Computed values

S on O's site next to interstitial H in α-quartz SiO2 (P3221) (charge 0, spin 1/2, about C1 symmetry, nucleus: S with 2 Si at 2.08 to 2.09 Å and 1 H at 2.21 Å, part of the defect, 2.21 Å from the atom with the most spin) was studied in r²SCAN on HSE06 geometries (remark: this charge is never the stable one; the sign means little, as η is near 1), where its ³³S quadrupolar coupling constant C_Q equals -15.7 MHz.